CV2 (Pbcn), (110) surface, 10.6 Å film | hybrid DFT (HSE06) | density of states within about 0.2 eV of the Fermi level 0.361 states/eV per atom